Calculated properties

Crystal	System	Functional	Remark	Result
bare Ta(110)	surface Ta atom (bonded to H and 10 Ta, and to Si of the adsorbate; 0.1 Å above the adsorbate-free surface's top heavy atom; Ta-Ta 2.82 to 3.37 Å, Ta-adsorbate Si 2.84 Å) beside reacted SiH3(NiPr2) (split into C6H14NSi (on Ta) and 3 × H (on Ta)), coverage 0.81 per nm²	PBEsol ΔSCF on r2SCAN+rVV10 geometries	its lab check passed, but had no case like this; other products may be lower	binding energy of the Ta 4f7/2 photoemission line (zero at the Fermi level, calibrated using one measured line) 22.15 eV; Ta 4f7/2 BE shift from the substrate signal 0.58 eV
distorted, bare (100) slab of cubic TaN	surface Ta atom (bonded to 5 N, and to C of the adsorbate; 0.6 Å below the adsorbate-free surface's top heavy atom; one of 2 alike) beside intact adsorbed CoCp2, adsorbed at a surface density of 0.65 × 10¹⁴ per cm²	PBEsol ΔSCF on r2SCAN+rVV10 geometries	its lab check passed, but had no case like this; the thin slab distorts; the surface is metastable, as it has a lower form; partly dissociated, with a bond stretched by over 18%; the slab is probably too thin, so it may be 0.4 eV off; its calibration, in a metal, may not carry over	binding energy of the Ta 4f7/2 photoemission line (zero at the Fermi level, calibrated using one measured line) 23.63 eV